Simulation summary

When Hf2Au6Ga in C2/m is calculated with r2SCAN, the ⟨q_Bader⟩(Hf) is 1.90 e, the ⟨q_Bader⟩(Au) is -0.74 e and the ⟨q_Bader⟩(Ga) is 0.63 e.
We ran r2SCAN on NaEu(SO4)2 in P21/m and found that its electron effective mass m* along a direction tilted 3° from the reciprocal axis a* is 11 m₀.
When Y3GaS6 in Cmc2_1 is calculated with r2SCAN, the ∂E_g/∂p is -30.1 meV/GPa, the calculated bandgap volume deformation potential α_V is 2.08 eV, the calculated V(∂E_g^dir/∂V) is 2.18 eV and the bulk modulus (K) is 68.9 GPa.
When Fr4CdBi2 in R-3m is calculated with r2SCAN+rVV10, the volume per atom is 58 Å^3/atom.
When K3CuF7 in P4/mbm is calculated with r2SCAN, the calculated E_g is 0.0 eV.
We ran r2SCAN on MnV4S8 in F-43m and found that its nearest-neighbour bond length d(Mn–S) is 2.33 Å and its nearest-neighbour bond length d(V–S) is 2.33 Å.
We ran r2SCAN on V4C2SbS in P-6m2 and found that its calculated E_gap with SO coupling is 0.00 eV.
When Ba8Pd3Au2 in Cmmm is calculated with r2SCAN, the volume per atom is 37 Å^3/atom.
When Mn4SbSe8 in R-3m is calculated with r2SCAN, the volume per atom is 24 Å^3/atom.
We ran r2SCAN on Co3RhSb4 in P2/m and found that its Fermi-level DOS including spin-orbit effects is 0.50 per eV per atom.
We ran r2SCAN on AuSb2As in Pmm2 and found that its V_zz(As) is -1.97 ×10²¹ V/m², its electric field gradient asymmetry η at the arsenic nucleus is 0.67, its magnitude of C_Q(As) is 14.8 MHz and its highest As NQR frequency is 7.96 MHz.
When ErAcPdSe3 in P2_1/m is calculated with r2SCAN+rVV10, the CBM effective mass is 0.44 m₀.
We ran r2SCAN+rVV10 on Tl2BaNbCl8 in P2/m and found that its electron density-of-states effective mass is 2.9 m₀, its conduction band effective density of states N_c at 300 K is 1.3e+20 per cm³, its energy offset of the next same-spin conduction band is 0.11 eV, its effective mass of a hole (m*_h) is 36 m₀, its density of states effective mass of holes is 14 m₀ and its effective density of states in the valence band at 300 K is 1.3e+21 per cm³.
We ran r2SCAN+rVV10 on In2SbAs in I-42d and found that its magnitude of C_Q(Sb) is 17.5 MHz, its highest Sb NQR frequency is 5.25 MHz, its V_zz(As) is 1.06 ×10²¹ V/m², its electric field gradient asymmetry η at the arsenic nucleus is 0.00, its magnitude of C_Q(As) is 8.00 MHz and its highest As NQR frequency is 4.00 MHz.
We ran r2SCAN+rVV10 on Ca3PbBr8 in P63mc and found that its average Bader volume of Ca is 13.7 Å^3, its average Bader volume of Pb is 25.2 Å^3 and its average Bader volume of Br is 42.0 Å^3.
When Ba6Co5O15 in P1 is calculated with r2SCAN+U, the nearest-neighbour bond length d(Co–O) is 1.82 Å and the nearest-neighbour bond length d(Ba–O) is 2.57 Å.
We ran r2SCAN on Ba4RhAg2 in C2/m and found that its average Bader volume of Ba is 38.5 Å^3, its average Bader volume of Rh is 41.8 Å^3 and its average Bader volume of Ag is 37.9 Å^3.
When Mn3Al in Pmmm is calculated with r2SCAN, the electronic density of states at the Fermi level N(E_F) is 0.46 per eV per atom.
When C16H8F4I2N2O2 in P-1 is calculated with r2SCAN+rVV10, the ΔE_f is -0.2 eV/atom.
We ran r2SCAN on Pd9Sn2Sb in P4/mmm and found that its plasma frequency is 2.98 eV, its root-mean-square Fermi velocity is 4.26 ×10⁵ m/s, its λ × ρ_0 is 25.1 ×10⁻¹⁶ Ω m², its smallest principal plasma frequency is 2.58 eV, its largest principal plasma frequency is 3.16 eV and its ρλ product along the best axis is 22.5 ×10⁻¹⁶ Ω m².
When Co5Ru in Cm is calculated with r2SCAN, the volume per atom is 11 Å^3/atom.
When TiPtCuZn in F-43m is calculated with r2SCAN, the imaginary dielectric function ε_2 (interband only) at 0.5 eV is 30, the imaginary dielectric function ε_2 (interband only) at 0.75 eV is 9.6, the imaginary dielectric function ε_2 (interband only) at 1 eV is 24, the imaginary dielectric function ε_2 (interband only) at 1.25 eV is 37, the imaginary dielectric function ε_2 (interband only) at 1.5 eV is 24 and the imaginary dielectric function ε_2 (interband only) at 2 eV is 18.
When CsCdAsSe3 in P2_1/c is calculated with r2SCAN+rVV10, the As 4p PDOS per atom integrated over occupied states is 3.0, the Se 4p PDOS per atom integrated over occupied states is 4.8 and the occupied Se 4p band center relative to the valence band maximum is -1.76 eV.
We ran r2SCAN on CsSrNp2O7 in P4/mmm and found that its effective density of states in the valence band at 300 K is 1.6e+20 per cm³, its separation of the two highest valence bands in the VBM spin channel is 0.00 eV and its energy distance to the opposite-spin VBM is 0.60 eV.